We ran r²SCAN+rVV10 on rhombohedral Ba2NiCu2 [R-3m] and found that its Ni quadrupolar coupling magnitude is 10.2 MHz and its highest ν_NQR(Ni) is 5.09 MHz.

We ran r2SCAN meta-GGA on tetragonal La2Ir3AuGa4 [P-4m2] and found that its Au quadrupolar coupling magnitude is 167 MHz and its highest ν_NQR(Au) is 83.3 MHz.

When tetragonal SrCoZnGe2 [I-4m2] is calculated with r2SCAN meta-GGA, the Co quadrupolar coupling magnitude is 72.5 MHz, the highest ν_NQR(Co) is 14.9 MHz, the EFG tensor eigenvalue V_zz for Zn is -0.16 ×10²¹ V/m², the asymmetry parameter of the electric field gradient at Zn is 0.39, the Zn quadrupolar coupling magnitude is 0.483 MHz and the highest ν_NQR(Zn) is 0.141 MHz.

We ran r2SCAN meta-GGA on tetragonal Cu2AuGa [P4/mmm] and found that its Au quadrupolar coupling magnitude is 117 MHz and its highest ν_NQR(Au) is 58.6 MHz.

We ran r2SCAN meta-GGA on tetragonal Ba2IrAgC [P4/mmm] and found that its Ir quadrupolar coupling magnitude is 1802 MHz and its highest ν_NQR(Ir) is 901 MHz.

When orthorhombic CaIrIn3Ga [Pmma] is calculated with r2SCAN meta-GGA, the Ir quadrupolar coupling magnitude is 53.1 MHz and the highest ν_NQR(Ir) is 28.6 MHz.

When orthorhombic LiHgI3 [Cmc21] is calculated with r²SCAN+rVV10, the Hg quadrupolar coupling magnitude is 166 MHz and the highest ν_NQR(Hg) is 83.2 MHz.

We ran r2SCAN meta-GGA on tetragonal Y2Pt2Au [P4/mbm] and found that its Au quadrupolar coupling magnitude is 367 MHz and its highest ν_NQR(Au) is 183 MHz.

We ran r2SCAN meta-GGA on hexagonal Ba3LuIr2O9 [P63/mmc] and found that its Ir quadrupolar coupling magnitude is 631 MHz and its highest ν_NQR(Ir) is 315 MHz.

When tetragonal K2HgSnSe4 [I-42m] is calculated with r²SCAN+rVV10, the Hg quadrupolar coupling magnitude is 98.1 MHz and the highest ν_NQR(Hg) is 49.1 MHz.

We ran r²SCAN+rVV10 on orthorhombic Rb2Hg2Bi [Immm] and found that its Hg quadrupolar coupling magnitude is 361 MHz and its highest ν_NQR(Hg) is 182 MHz.

When K2HgBr2Cl2 [Pbam] is calculated with r²SCAN+rVV10, the Hg quadrupolar coupling magnitude is 163 MHz and the highest ν_NQR(Hg) is 82.6 MHz.

We ran r2SCAN meta-GGA on cubic Gd4MgIr [F-43m] and found that its Ir quadrupolar coupling magnitude is 505 MHz and its highest ν_NQR(Ir) is 255 MHz.

We ran r2SCAN meta-GGA on orthorhombic TaNb6Ir [Cmmm] and found that its Ir quadrupolar coupling magnitude is 17.2 MHz and its highest ν_NQR(Ir) is 9.29 MHz.

When tetragonal Ba6ZnIn2 [P42/mnm] is calculated with r2SCAN meta-GGA, the In quadrupolar coupling magnitude is 75.4 MHz and the highest ν_NQR(In) is 12.5 MHz.

When orthorhombic CsHgZnF6 [Imma] is calculated with r2SCAN meta-GGA, the Hg quadrupolar coupling magnitude is 59.3 MHz and the highest ν_NQR(Hg) is 33.4 MHz.

When hexagonal Cu3Au [P63/mmc] is calculated with r2SCAN meta-GGA, the Au quadrupolar coupling magnitude is 50.1 MHz and the highest ν_NQR(Au) is 25.1 MHz.

When tetragonal La5Ru2Au [I4/mcm] is calculated with r2SCAN meta-GGA, the Au quadrupolar coupling magnitude is 140 MHz and the highest ν_NQR(Au) is 69.8 MHz.

We ran r2SCAN meta-GGA on orthorhombic Ti3VIr2 [Pmmm] and found that its Ir quadrupolar coupling magnitude is 311 MHz and its highest ν_NQR(Ir) is 174 MHz.

We ran r²SCAN+rVV10 on monoclinic LiOsCl6 [C2/m] and found that its Os quadrupolar coupling magnitude is 117 MHz and its highest ν_NQR(Os) is 59.7 MHz.

When EuOsIrSi2 [I-4m2] is calculated with r2SCAN meta-GGA, the Os quadrupolar coupling magnitude is 224 MHz, the highest ν_NQR(Os) is 112 MHz, the EFG tensor eigenvalue V_zz for Ir is 15.2 ×10²¹ V/m², the asymmetry parameter of the electric field gradient at Ir is 0.00, the Ir quadrupolar coupling magnitude is 301 MHz and the highest ν_NQR(Ir) is 150 MHz.

When tetragonal TaNbRhIr [I-4m2] is calculated with r2SCAN meta-GGA, the Nb quadrupolar coupling magnitude is 2.77 MHz, the highest ν_NQR(Nb) is 0.461 MHz, the EFG tensor eigenvalue V_zz for Ir is 0.86 ×10²¹ V/m² and the asymmetry parameter of the electric field gradient at Ir is 0.00.

We ran r²SCAN+rVV10 on Rb2K3AuP2 [P63/mmc] and found that its Au quadrupolar coupling magnitude is 834 MHz and its highest ν_NQR(Au) is 417 MHz.

We ran r2SCAN meta-GGA on monoclinic Hf2Pd6Au [C2/m] and found that its Au quadrupolar coupling magnitude is 321 MHz and its highest ν_NQR(Au) is 161 MHz.